Simulation summary

HSE run on La6InAgZn4 in I4/mmm finished: volume = 27.9 Å³ per atom
HISS+SOC run on Au2 Ba1 Si2 in I4/mmm, #139 finished: volume = 20.9 Å³ per atom